DFT-r2SCAN gives PuScBa2O6 in P-1, triclinic a formation energy of -3.38 eV per atom. DFT-r2SCAN gives Al5MoTi6 in Cmmm, orthorhombic a formation energy of -0.36 eV per atom. r²SCAN+U predicts that YNi(SO4)(OH)3 in Pnma has a formation energy of -1.93 eV per atom. r²SCAN+rVV10 gives GaCs2Sb2 in Pnma, orthorhombic a formation energy of -0.58 eV per atom.